Calculated properties

With HSE06, we obtain for the (010) surface of KHC2O4 (P21/c) (ending in KO over O, from the bulk band edges) a conduction band minimum below the vacuum level of 2.15 eV. Calculations on the (1 0 1) facet of tetragonal AgCuIn2S4 (I-4, tetragonal) (top layer S, then In, from the bulk band edges) with HSE06 yield a conduction band minimum below the vacuum level of 4.92 eV. With r2SCAN+rVV10, we obtain for the (100) surface of HfZrSe4 (C2/m) (ending in 2 Se over HfZr, from the bulk band edges) a conduction band minimum below the vacuum level of 5.30 eV. With HSE06, we obtain for the (100) surface of Ag2SnSe2S (Cmc21) (ending in Se over Ag, from the bulk band edges) a conduction band minimum below the vacuum level of 5.03 eV. Calculations on the (1 1 0) facet of monoclinic CuAlTeSe (Cc, monoclinic) (top layer Cu, then Te and Cu, from the bulk band edges) with r²SCAN yield a conduction band minimum below the vacuum level of 3.44 eV. With HSE06, we obtain for the (-1 1 2) facet of triclinic AgBiFe2O6(O2) (P1, triclinic) (top layer Ag, then O, from the bulk band edges) a conduction band minimum below the vacuum level of 5.42 eV. With HSE06, we obtain for the (0001) facet of rhombohedral Ti2FeNiSb2 (R3m, rhombohedral) (top layer Sb, then Ni, from the bulk band edges) a conduction band minimum below the vacuum level of 3.91 eV. With r²SCAN, we obtain for the (10-1) surface of GdB3O6 (C2/c) (ending in 2 O over B, from the bulk band edges) a conduction band minimum below the vacuum level of 2.56 eV. Calculations on the (10-11) facet of rhombohedral Ca3NiMnO6 (R-3c, rhombohedral) (top layer Ca, then O, from the bulk band edges) with r2SCAN+U yield a conduction band minimum below the vacuum level of 1.77 eV. With r2SCAN+rVV10, we obtain for the (0 1 0) facet of orthorhombic KCaBr3 (potassium calcium bromide) (Pnma, orthorhombic) (top layer a half layer of KBr, then Br, from the bulk band edges) a conduction band minimum below the vacuum level of 1.41 eV. With HSE06, we obtain for the (1 1 0) facet of cubic LaY3O6 (Ia-3, cubic) (top layer O, then YO, O and 2 La, from the bulk band edges) a conduction band minimum below the vacuum level of -0.25 eV. With r²SCAN, we obtain for the (1 0 1) facet of tetragonal MgCdSi2As4 (I-4, tetragonal) (top layer a half layer of As, then Cd, from the bulk band edges) a conduction band minimum below the vacuum level of 3.39 eV. Calculations on the (1 1 0) facet of Ag2ZnAlF7 weberite (top layer a half layer of F, then F and F, from the bulk band edges) with HSE06 yield a conduction band minimum below the vacuum level of 4.20 eV. With r²SCAN, we obtain for the (0 1 0) facet of triclinic AgScCr2O8·2H2O (P-1, triclinic) (top layer H, then a half layer of O2H2 and O, from the bulk band edges) a conduction band minimum below the vacuum level of 4.57 eV. Calculations on the (1 1 0) facet of cubic Ir3Si7 (Im-3m, cubic) (top layer a half layer of Si, then IrSi, from the bulk band edges) with r²SCAN yield a conduction band minimum below the vacuum level of 4.18 eV. Calculations on the (0 1 1) facet of weberite-type Ag2NiGaF7 (top layer F (out of 3 F), then F, 2 F, AgNi2Ga, 2 F, F, 3 F and F, from the bulk band edges) with r2SCAN+U yield a conduction band minimum below the vacuum level of 5.49 eV. Calculations on the (1 0 -1) facet of monoclinic CaYAuTe3 (P21/m, monoclinic) (top layer Ca, then Te, from the bulk band edges) with r2SCAN+rVV10 yield a conduction band minimum below the vacuum level of 3.45 eV. With r²SCAN, we obtain for the (010) surface of PbTi2O5 (Pmmn) (ending in O over Ti, O and PbO, from the bulk band edges) a conduction band minimum below the vacuum level of 3.51 eV. With HSE06, we obtain for the (0 1 0) facet of orthorhombic Cs2TeO4 (caesium tellurate) (Pnma, orthorhombic) (top layer O, then Cs2TeO2, from the bulk band edges) a conduction band minimum below the vacuum level of 2.66 eV. Calculations on the (1 0 0) facet of cubic Rb2NaMoF6 (Fm-3m, cubic) (top layer a half layer of Rb, then F, from the bulk band edges) with r2SCAN+U yield a conduction band minimum below the vacuum level of -0.47 eV. Calculations on the (1 0 0) facet of tetragonal Ba3Ti2O7 (I4/mmm, tetragonal) (top layer Ba3Ti2O7, then Ba3Ti2O7, from the bulk band edges) with HSE06 yield a conduction band minimum below the vacuum level of 1.89 eV. Calculations on the (1 1 1) facet of orthorhombic AlWO4 (Cmmm, orthorhombic) (top layer 2 O, then AlW, from the bulk band edges) with r2SCAN+U yield a conduction band minimum below the vacuum level of 3.74 eV. With r2SCAN+rVV10, we obtain for the (0001) facet of trigonal Bi4GeTe7 (P-3m1, trigonal) (top layer Te, then Bi, Te and Ge, from the bulk band edges) a conduction band minimum below the vacuum level of 4.29 eV. With HSE06, we obtain for the (0 1 1) facet of orthorhombic RbGd2CuSe4 (Cmcm, orthorhombic) (top layer Cu, then Se and Se, from the bulk band edges) a conduction band minimum below the vacuum level of 3.81 eV. With r²SCAN, we obtain for the (1 1 0) facet of monoclinic Y2(CN2)3 (yttrium cyanamide) (C2/m, monoclinic) (top layer CN2, then Y, from the bulk band edges) a conduction band minimum below the vacuum level of 3.14 eV. Calculations on the (0 1 0) facet of monoclinic Zn3Te2Se (Cc, monoclinic) (top layer Zn, then 2 Te, from the bulk band edges) with r2SCAN+rVV10 yield a conduction band minimum below the vacuum level of 3.75 eV. Calculations on the (1 1 0) facet of tetragonal Ag2CdSiO4 (I-4, tetragonal) (top layer a half layer of AgCd, then O, from the bulk band edges) with r²SCAN yield a conduction band minimum below the vacuum level of 4.63 eV. With r²SCAN, we obtain for the (1 0 0) facet of 3C-carborundum (F-43m, cubic) (top layer Si, then C, from the bulk band edges) a conduction band minimum below the vacuum level of 4.90 eV. In the lab, SiC (3C, F-43m) shows an electron affinity of 4.12 eV (300 K). With r²SCAN, we obtain for the (21-30) facet of 2H-silver gallate (top layer AgO2, then 2 Ga, from the bulk band edges) a conduction band minimum below the vacuum level of 4.35 eV. With r²SCAN, we obtain for the (310) surface of Li3NbO4 (I-43m) (ending in LiO (out of Li3NbO4) over half a plane of Li4O4, Li2NbO3 (out of Li3NbO4) and Li2NbO3, from the bulk band edges) a conduction band minimum below the vacuum level of 2.08 eV. With r²SCAN, we obtain for the (0001) facet of rhombohedral MgRhF6 (R-3, rhombohedral) (top layer 3 F, then Rh, from the bulk band edges) a conduction band minimum below the vacuum level of 8.79 eV. With HSE06, we obtain for the (112) surface of Zr3TiO8 (I-42m) (ending in O over O and 2 O, from the bulk band edges) a conduction band minimum below the vacuum level of 2.81 eV.